First-principles data

formula  space group  system  theory  result
Br1 I2 Rb3  P4/mmm, #123  -  DFT (PBEsol)  lowest optical phonon at the zone centre (negative if imaginary) 27.31 cm⁻¹; mean electronic relative permittivity 3.260
molybdomenite (PbSeO3)  -  -1.6% (001) biaxial strain  rVV10  lowest optical phonon at the zone centre (negative if imaginary) 51.14 cm⁻¹